Simulation summary

We ran transition-state theory on rev-vdW-DF2 with r2SCAN+rVV10's prefactor on a single S adatom on bare InP(110) (remark: the same calculation in r2SCAN+rVV10 missed its lab check on barriers; probably depends on the cell's size) and found that its hop frequency per pathway in the second easiest direction at 25 °C is 0.051 s⁻¹, its hop frequency per pathway in the second easiest direction at 100 °C is 31 s⁻¹, its hop frequency per pathway in the second easiest direction at 250 °C is 48000 s⁻¹ and its hop frequency per pathway in the second easiest direction at 400 °C is 2.8e+06 s⁻¹.
We ran transition-state theory on PBEsol with r2SCAN+rVV10's prefactor on an isolated H atom on the clean (101̄0) surface of wurtzite-phase ZnO (remark: the same calculation in r2SCAN+rVV10 missed its lab check on barriers) and found that its hop frequency per pathway in the second easiest direction at 25 °C is 4.5e-18 s⁻¹, its hop frequency per pathway in the second easiest direction at 100 °C is 6.7e-12 s⁻¹, its hop frequency per pathway in the second easiest direction at 250 °C is 7.9e-05 s⁻¹ and its hop frequency per pathway in the second easiest direction at 400 °C is 0.69 s⁻¹.
We ran transition-state theory on r2SCAN+rVV10 with rev-vdW-DF2's prefactor on a single antimony atom on the clean, distorted (100) face of cubic TaN (remark: this method missed its lab check on barriers; the program warned about an electronic state; the slab's magnetism may be an artefact; a soft, vacancy-free slab, unlike the real crystal) and found that its hop frequency per pathway in the second easiest direction at 25 °C is 550 s⁻¹, its hop frequency per pathway in the second easiest direction at 100 °C is 43000 s⁻¹, its hop frequency per pathway in the second easiest direction at 250 °C is 6.1e+06 s⁻¹ and its hop frequency per pathway in the second easiest direction at 400 °C is 9.5e+07 s⁻¹.
When a single sodium adatom on the clean (100) surface of germanium with a p(2×2) buckled-dimer reconstruction is calculated with transition-state theory on HSE06//r2SCAN+rVV10 with r2SCAN+rVV10's prefactor (remark: the same calculation in r2SCAN+rVV10 missed its lab check on barriers; it lies within the top layers, so is no ordinary adatom; may depend on the cell and k-mesh), the hop frequency per pathway in the second easiest direction at 25 °C is 5.2e+08 s⁻¹, the hop frequency per pathway in the second easiest direction at 100 °C is 2.5e+09 s⁻¹, the hop frequency per pathway in the second easiest direction at 250 °C is 1.5e+10 s⁻¹ and the hop frequency per pathway in the second easiest direction at 400 °C is 4.2e+10 s⁻¹.
We ran transition-state theory on rev-vdW-DF2 with r2SCAN+rVV10's prefactor on one Zn adatom on the clean monoclinic HfO₂(1̄11) surface (remark: the same calculation in r2SCAN+rVV10 missed its lab check on barriers; the search for paths was incomplete) and found that its hop frequency per pathway in the second easiest direction at 25 °C is 1.4e+11 s⁻¹ and its hop frequency per pathway in the second easiest direction at 100 °C is 4e+11 s⁻¹.
We ran transition-state theory on RPBE with PBEsol's prefactor on one adsorbed Ti atom on an W(211) substrate (remark: the same calculation in r2SCAN+rVV10 missed its lab check on barriers) and found that its hop frequency per pathway in the second easiest direction at 25 °C is 2.1e-26 s⁻¹, its hop frequency per pathway in the second easiest direction at 100 °C is 1.2e-18 s⁻¹, its hop frequency per pathway in the second easiest direction at 250 °C is 7.9e-10 s⁻¹ and its hop frequency per pathway in the second easiest direction at 400 °C is 6.2e-05 s⁻¹.